DFT results

Crystal, Symmetry, System, Theory, Calculated band gap [eV], measured
SnPdCu2, Fm-3m, -, AM05, 0.00, -
2H-tin(IV) sulfide, P-3m1, -2% uniaxial strain along [11-20], HSE06@PBE, 2.04, SnS2 (P-3m1): band gap = 2.1 eV (n-type)